Computed values

Calculations on Sr2CrMoO8 in I-4m2, tetragonal with r2SCAN (remark: doubtful) yield a calculated density of 3.850 g cm⁻³, a mean NN distance of 1.851 Å, an a-axis length of 7.624 Å, a c-axis length of 6.695 Å and an average distance from the Sr site to its 8 nearest neighbors of 2.601 Å.
Calculations on MgZnO2 in R-3m, rhombohedral with PBE yield a calculated density of 5.108 g cm⁻³, a mean NN distance of 2.135 Å, an a-axis length of 3.042 Å, a c-axis length of 14.81 Å and a shortest Zn–X distance (X any atom) of 2.171 Å.
Calculations on InAl2As3 in P3m1, trigonal with PBEsol yield a calculated density of 4.429 g cm⁻³, a mean NN distance of 2.481 Å, an a-axis length of 4.113 Å, a c-axis length of 10.07 Å and an average distance from the As site to its 4 nearest neighbors of 2.520 Å.
Calculations on CrWN2 in Cm with PBEsol yield a calculated density of 10.51 g cm⁻³, a mean NN distance of 2.007 Å, an a-axis length of 3.890 Å, a b-axis length of 3.889 Å, a c-axis length of 5.840 Å and a lattice parameter β (conventional cell) of 109.3 °.
With PBE, we obtain for Ni2Ge (dinickel germanide) in P63/mmc, hexagonal a calculated density of 8.802 g cm⁻³, a mean NN distance of 2.401 Å, an a-axis length of 4.031 Å, a c-axis length of 5.095 Å and an average distance from the Ge site to its 11 nearest neighbors of 2.545 Å. In experiments on it, a = 3.95, c = 5.04 Å (NiAs type).
Calculations on NiAg in P-6m2, hexagonal with LDA yield a calculated density of 10.55 g cm⁻³, a mean NN distance of 2.640 Å, an a-axis length of 2.653 Å, a c-axis length of 4.302 Å and an average distance from the Ni site to its 12 nearest neighbors of 2.646 Å.
With PBEsol, we obtain for Zr4NbN5 in R-3m, rhombohedral a calculated density of 7.606 g cm⁻³, a mean NN distance of 2.252 Å, an a-axis length of 3.198 Å, a c-axis length of 39.04 Å and an average distance from the Zr site to its 6 nearest neighbors of 2.269 Å.
Calculations on VTa in R-3m with PBEsol yield a calculated density of 12.00 g cm⁻³, a mean NN distance of 2.774 Å, an a-axis length of 2.891 Å, a c-axis length of 13.29 Å and an average distance from the V site to its 12 nearest neighbors of 2.833 Å.
Calculations on SnTiSi2O8 in I-4m2, tetragonal with PBEsol yield a calculated density of 4.761 g cm⁻³, a mean NN distance of 1.701 Å, an a-axis length of 6.390 Å, a c-axis length of 5.991 Å and an average distance from the Ti site to its 4 nearest neighbors of 2.004 Å.
Calculations on Ta4WN5 in P-6m2, hexagonal with r2SCAN yield a calculated density of 15.16 g cm⁻³, a mean NN distance of 2.215 Å, an a-axis length of 2.933 Å, a c-axis length of 14.37 Å and an average distance from the W site to its 6 nearest neighbors of 2.195 Å.
Calculations on cubic strontium hafnate (uniaxially strained by +0.8% along [110]) with PBE yield a calculated density of 7.331 g cm⁻³, a mean NN distance of 2.240 Å, a shortest O nearest-neighbour distance of 2.067 Å, a longest center-to-vertex distance in the O coordination polyhedron of 2.074 Å and a strain averaged over the two transverse directions of -0.209 %. In experiments on unstrained SrHfO3 (orthorhombic perovskite, Pnma), the density is 7.6 g/cm³.
With LDA, we obtain for Li3Sb (lithium antimonide) in Pm-3m, cubic a calculated density of 3.442 g cm⁻³, a mean NN distance of 2.897 Å, an a-axis length of 4.097 Å and an average distance from the Li site to its 12 nearest neighbors of 2.897 Å. Measurements on Li3Sb (phase not stated) find a density of 3.2 g/cm³ (290 K).